BaPtAl2 (R3m)
functional: PET-OMat-S (machine-learned potential)
G_VRH: 26.44 GPa
aggregate Young's modulus Y (VRH): 68.31 GPa
elastic stiffness c11: 133.4 GPa
elastic stiffness c12: 45.62 GPa
elastic stiffness c13: 21.12 GPa
elastic stiffness c33: 76.52 GPa

Fr2PdPtH4 (Amm2)
functional: PET-MAD-S 1.6 (machine-learned potential)
G_VRH: 8.35 GPa
aggregate Young's modulus Y (VRH): 22.27 GPa
highest Γ-point phonon frequency of the simulation cell: 1739 cm^-1
enthalpy of mixing ΔH_mix from the Cmcm end members FrPdH2 and FrPtH2: -22.16 meV per atom
Poisson's ratio from the Hill-averaged bulk and shear moduli: 0.334
polycrystalline longitudinal elastic wave velocity v_l: 2.281 km s⁻¹

Al6GaSb3As4 (R3m)
functional: SevenNet-l3i5 (machine-learned potential)
G_VRH: 24.35 GPa
aggregate Young's modulus Y (VRH): 63.89 GPa
elastic stiffness c11: 89.56 GPa
elastic stiffness c12: 37.36 GPa
elastic stiffness c13: 38.78 GPa
elastic stiffness c33: 101.7 GPa

TaPt2 (I4/mmm)
functional: PET-OMat-S (machine-learned potential)
G_VRH: 71.49 GPa
aggregate Young's modulus Y (VRH): 195.0 GPa
elastic stiffness c11: 284.2 GPa
elastic stiffness c12: 252.0 GPa
elastic stiffness c13: 162.1 GPa
elastic stiffness c33: 424.6 GPa